First-principles data

## 4H-SiC (P63mc) with Se on 1.56% of the C sites (7.6×10²⁰ cm⁻³), periodic array of neutral dopants, site beside 4 Si (hexagonal), at the undoped r2SCAN lattice, site symmetry m, no spin-orbit coupling
LAK on r2SCAN geometries results
remark: not checked against measurements; another form is close in energy, and other methods may prefer it
doping-induced shift of the fourth-lowest split conduction-band-edge level: 0.142 eV
spectral weight, fourth-lowest split CBM level: 8 %